The (110) face of fct PtCo (5.6 Å film) was studied in GGA-PBEsol, where its work function equals 5.28 eV.